First-principles data

monoclinic Ac1 Ag1 Ca1 Te3 in No. 11, Mn(Ca), under the most favorable growth conditions for the defect
functional: r2SCAN+rVV10 with HSE06 band edges
remark: further charges may be stable
formation energy with Fermi level at valence band top (charge +1): 0.56 eV
formation energy with Fermi level at valence band top (charge 0): 0.36 eV

tetragonal Cl6 Tl2 V1 in No. 139
functional: r2SCAN+U+rVV10
electron density of states mass: 1.3 m_e
effective density of conduction states at 300 K: 3.7e+19 per cm³
distance to the next conduction band of its spin: 0.03 eV
distance to the conduction bottom of the other spin: 0.81 eV
hole mass: 3.5 m_e
hole density of states mass: 3.9 m_e

hexagonal Hf1 Mg3 Zr3 in No. 176
functional: DFT-r2SCAN
electrons outside the atoms per formula unit: 0.02

K(110)/rock salt-type SrO(001) stack
functional: r2SCAN+rVV10
remark: this method failed a lab check: a work of adhesion's change between two substrates
contact angle: 54 degrees

orthorhombic Au2 Gd1 In3 Pt1 Y2 in No. 38
functional: DFT-r2SCAN
field gradient Vzz (Pt): 15.4 ×10²¹ V/m²
field gradient's asymmetry (Pt): 0.00
field gradient Vzz (Au): 27.1 ×10²¹ V/m²
field gradient's asymmetry (Au): 0.01
quadrupole coupling size (Au): 359 MHz
highest NQR line (Au): 179 MHz

ScCo2Al in P4/mmm
functional: DFT-r2SCAN
remark: The state that began with all its spins parallel has moments of quite other sizes, and lies 21 meV per spin above this order in r2SCAN, which is far less than in the model. So its spins don't follow the model, and none of these values can be relied on
mean spins with what they induce (Co): 0.50 μB

WMoSe4 in P-3m1
functional: r2SCAN+SOC
remark: The undoped crystal's own electrons and holes change the coefficient by 10 μV/K or more up to 10¹⁸ per cm³ at 900 K, and the second set's often at heavier doping and lower temperature too. Those values hang on the gap, and on giving electrons and holes the same relaxation time. r2SCAN usually makes a gap too narrow. HSE06 gives these bands a gap of 1.31 eV
undoped conductivity over relaxation time (c, 600 K): 0.00015 ×10¹⁸ per Ω m s
undoped conductivity over relaxation time (c, 900 K): 0.0059 ×10¹⁸ per Ω m s

PbS(111) covered by DyCl3(010)
functional: r2SCAN+rVV10 with HSE06 band edges
remark: 4f levels left out; this method missed its lab check
conduction offset (film less substrate): 0.20 eV

Ge covered by a-NbSmO4
functional: r2SCAN with hybrid band edges
remark: a learned potential made the glass; this method failed its lab check; 4f levels left out
electron barrier: 1.748 eV

tetragonal Au1 Br4 Rb5 in No. 139, 197Au Mössbauer spectrum
functional: r2SCAN+rVV10
quadrupole splitting (Au): 0.00 mm/s
field gradient Vzz (Au): 0.03 ×10²¹ V/m²
field gradient's asymmetry (Au): 0.00

tetragonal Co2 Ga1 Mg1 in No. 123
functional: r2SCAN+SOC
magnetic anisotropy constant: 2.12 MJ/m³
magnetic anisotropy energy: 0.35 meV per magnetic atom

a-Se-Sb-Te-Si (25 at.% Sb, 12.9 at.% Te and 7 at.% Si, balance Se)
functional: r2SCAN+D3
remark: a learned potential made the glass; the network and its density may be an artifact of the potential
calculated gap without tail states: 1.537 eV

V2MoSiO6 in P1
functional: r2SCAN+U
vibrational entropy (50 K): 4 J/(mol K)

rhombohedral Hg1 S8 Zr4 in No. 166
functional: r2SCAN+rVV10
field gradient Vzz (Hg): -4.12 ×10²¹ V/m²
field gradient's asymmetry (Hg): 0.00
quadrupole coupling size (Hg): 38.6 MHz
highest NQR line (Hg): 19.3 MHz

LiNiIrF6 in P42nm
functional: r2SCAN+U
field gradient Vzz (Ir): 6.56 ×10²¹ V/m²
field gradient's asymmetry (Ir): 0.56
quadrupole coupling size (Ir): 129 MHz
highest NQR line (Ir): 68.0 MHz

Cu2SnO3 in Imm2
functional: HSE06+SOC
undoped Seebeck coefficient (c, 300 K): -35 μV/K
undoped Seebeck coefficient (c, 600 K): -49 μV/K
undoped Seebeck coefficient (c, 900 K): -59 μV/K

trigonal Ag1 C2 N3 in No. 152, free carriers (electrons)
functional: r2SCAN+SOC
highest power factor over relaxation time (300 K): 8.0 ×10¹⁰ W/(m K² s)
highest power factor over relaxation time (600 K): 15 ×10¹⁰ W/(m K² s)
highest power factor over relaxation time (900 K): 22 ×10¹⁰ W/(m K² s)

tetragonal Mg1 N2 Sn1 in No. 122, Co(Sn)
functional: r2SCAN with HSE06 band edges
transition level above valence band (+2/+1): 0.35 eV
transition level below conduction band (0/-1): 0.30 eV

rhombohedral Ba2 O16 Zr7 in No. 148, La(Ba), under the most favorable growth conditions for the defect
functional: r2SCAN with HSE06 band edges
remark: further charges may be stable
formation energy with Fermi level at valence band top (charge +1): -4.83 eV

tetragonal Ir1 Rh3 Zr4 in No. 139
functional: DFT-r2SCAN
quadrupole coupling size (Ir): 32.0 MHz
highest NQR line (Ir): 16.0 MHz

paraguanajuatite (Bi2Se3)
functional: DFT-HSE06
calculated band gap: 1.22 eV
expt.: band gap = 0.27 eV (tetradymite, 298 K)

monoclinic As3 Be2 P1 Si2 in No. 5
functional: DFT-r2SCAN
rms displacement at 298 K (Be, a): 0.088 Å
rms displacement at 298 K (Be, b): 0.088 Å
rms displacement at 298 K (Be, c): 0.088 Å
rms displacement at 298 K (Si, a): 0.073 Å
rms displacement at 298 K (Si, b): 0.074 Å
rms displacement at 298 K (Si, c): 0.074 Å

ScNi2Pt in P4/mmm
functional: DFT-r2SCAN
field gradient Vzz (Pt): -14.8 ×10²¹ V/m²
field gradient's asymmetry (Pt): 0.00

monoclinic Ba1 O4 Sb2 in No. 12
functional: r2SCAN+rVV10 and r2SCAN
electron polaron mass: 5.2 m_e